Simulation summary

Ba2BiVN4 (P4mm), external pressure of 16 GPa by GGA-PBEsol => mean density of states in a window of roughly ±0.2 eV centred on E_F 0.220 states/eV per atom
TiSe (P-6m2), keeping the ZrSe lattice by GGA-PBEsol => mean density of states in a window of roughly ±0.2 eV centred on E_F 0.307 states/eV per atom, average band velocity magnitude at E_F 1.902 10⁵ m/s, isotropic shear modulus μ (Hill approximation) 55.83 GPa, Young's modulus E in the Hill approximation 125.8 GPa, elastic stiffness c11 113.3 GPa, elastic stiffness c12 20.52 GPa